Simulation summary

GaAl₄B₃N₈ (Cm), V_N⁰ (site 3 of 8), 32-atom supercell, elemental reference states by HSE => formation energy 4.87 eV